DFT results

r2SCAN gives CrTaGe (#189) a shear elastic modulus of 91 GPa and an elastic modulus (E) of 229 GPa.
r2SCAN predicts that a scandium tellurate(1 0 0) slab (#136) has a surface energy of 1.34 J/m^2.
r2SCAN, quasi-harmonic to first order predicts that Mg2GeO4 (Fd-3m) has a r2SCAN-calculated average linear thermal expansivity at T = 300 K of 6.8 ppm/K, an average linear thermal expansion coefficient from 300 to 1000 K calculated with r2SCAN of 8.8 ppm/K, an average Grüneisen parameter at 300 K (r2SCAN) of 1.20 and a r2SCAN thermal pressure coefficient at 300 K of 3.49 MPa/K.
HSE06, on the structure from r2SCAN+U gives PtMnO₄ (#13) a high-frequency dielectric constant (HSE06) of 8.55.
HSE06 predicts that Pb₈NaRbCs₆ (#205) has a calculated band gap of 1.31 eV.
r2SCAN gives HfTi3Ir4Sn4 (P-43m) a formation energy per atom of -0.69 eV per atom.
HSE06 predicts that Ir2SnP2Te (Pc) has a calculated lowest direct bandgap of 0.54 eV, a ρ of 10.36 g/cc and a decomposition energy (negative if stable) of 100 meV/atom.
PBEsol gives a Ba₂SbO₄(1 1 2) slab (#139) a vacuum work function of 1.82 eV.
r2SCAN+U gives CuReO4 (P3121) a magnetization M of 0.00 μB/atom.
r2SCAN gives SnCdAg₂O₄ (#12) a shear elastic modulus of 27 GPa and an elastic modulus (E) of 75 GPa.
r2SCAN gives GaYN₂ (#122) an average volume per atom of 13.3 A^3/atom.
r2SCAN, with independent particles predicts that SnPdSe (#29) has a 365 nm k value of the film of 2.94 and an optical constant n of the film at a wavelength of 365 nm of 2.45.
Boltzmann equation in r2SCAN+U gives Au₂NiO₄ (#139) (temperature: 300, grain: 50) a directionally averaged κ_L at 300 K (BTE, r2SCAN+U) of 30.91 W/m·K, a r2SCAN+U BTE phonon thermal conductivity κ_ph in the direction of poorest heat conduction at 300 K of 24.97 W/m·K, a r2SCAN+U Boltzmann-transport phonon thermal conductivity anisotropy factor (highest/lowest direction) at T = 300 K of 1.36, a mean relative phonon linewidth at 300 K (BTE, r2SCAN+U) of 0.40 %, a relative contribution of phonon coherences to the lattice thermal conductivity at 300 K (BTE, r2SCAN+U) of 1.00 % and an average lattice thermal conductivity at 300 K for a grain size of 50 nm (r2SCAN+U) of 9.7 W/m·K.
r2SCAN gives the (100) surface of Ba3Al6Ge2O16 (C2) a surface energy of 1.36 J/m^2.
r2SCAN+rVV10 predicts that NH₄In₄I₅ (#81) has a formation energy per atom of -0.48 eV per atom.
r2SCAN predicts that VGe (#198) has a shear elastic modulus of 79 GPa and an elastic modulus (E) of 204 GPa.
r2SCAN predicts that Pt₂LaSi₂ (#139) has a ρ of 10.58 g/cc, a decomposition energy (negative if stable) of 101 meV/atom, a cohesive energy of 6.01 eV per atom and a density of states at the Fermi level of 0.55 per eV per atom.
Boltzmann equation in r2SCAN+U+rVV10 predicts that BeCo2O4 (P63mc) has a relative contribution of phonon coherences to the lattice thermal conductivity at 300 K (BTE, r2SCAN+U) of 1.00 %, a r2SCAN+U BTE phonon thermal conductivity κ_ph in the direction of poorest heat conduction at 300 K of 65.05 W/m·K, a r2SCAN+U Boltzmann-transport phonon thermal conductivity anisotropy factor (highest/lowest direction) at T = 300 K of 1.02, a mean relative phonon linewidth at 300 K (BTE, r2SCAN+U) of 0.20 % and an average lattice thermal conductivity at 300 K (dispersion-corrected r2SCAN+U) of 65.8 W/m·K.
r2SCAN gives CdZr (#123) a formation energy per atom of -0.15 eV per atom.
r2SCAN gives ScTc2 (P63/mmc) a bulk modulus of 199 GPa.
r2SCAN predicts that the (100) surface of La3Pd3Se4 (I-43d) (remark: perhaps lowered by a distortion) has a surface energy of 0.53 J/m^2.
r2SCAN+U gives Ir₂CrO₆ (#136) an average volume per atom of 10.3 A^3/atom.
r2SCAN predicts that a Dy₂GeSe(2 4 1̄) slab (#15) has a surface energy of 0.76 J/m^2.
r2SCAN predicts that an orthorhombic magnesium germanium nitride(0 1 0) slab has a surface energy of 1.87 J/m^2.